Calculated properties

According to DFT-HSE06, In4SiCS2 (space group I-42m) has a volume of 23.7 Å³/atom. At the DFT-PBEsol level, the (100) surface plane of LaPt2B2C (lanthanum platinum borocarbide) (space group I4/mmm) (7.7 Å thick) shows a density of states within about 0.2 eV of the Fermi level of 0.471 states/eV per atom. At the DD-PBE0 level, the point defect P_Te (site 1 of 3) in Cd5MgTe6 (space group P-4m2) (on 1 of 12 sublattice sites) shows a calculated gap between filled and empty levels of 0.000 eV. At the rVV10 level, NaGeBiTe3 (space group P3m1) shows an electron effective mass of 0.16 m_e. According to DFT-HSE06, the (110) surface of NiAlP (space group F-43m) (3.8 Å film) has a density of states within about 0.2 eV of the Fermi level of 0.211 states/eV per atom. At the DFT-PBEsol level, SnCd4Ge3As8 (space group C2) shows an energy of mixing from CdSnAs2 and CdGeAs2 in the I-42d structure of 4.472 meV/atom. According to DFT-r2SCAN, the point defect Se_P in Nb3TaAs2P2 (space group C2) (Se doping level: 12.5%) has a lattice constant a of 4.812 Å, a lattice constant b of 11.61 Å, a lattice constant c of 4.811 Å, a mean distance from the doped site to its 6 nearest neighbours of 2.612 Å and a change in volume per atom of 0.633 %. At the rVV10 level, a 2D form of Bi2Te3 (dibismuth tritelluride) (space group R3m) (2-layer slab) shows an electron effective mass of 0.07 m_e. At the vdW-DF2 level, Ir6WMn (space group P-6m2) (remark: not the ground state) shows a volume of 15.6 Å³/atom. According to DFT-r2SCAN, the (100) surface plane of IrMnSrP2 (space group I-4m2) (5.9 Å thick) has a calculated band gap of 0.00 eV. According to rVV10, Sn3Br2I4 (space group P-3m1) has a formation energy of -0.94 eV/atom. According to DFT-PBEsol, the (11-20) surface plane of AuSrAs (space group P6_3/mmc) (6.7 Å thick) has a surface energy of 0.90 J/m2.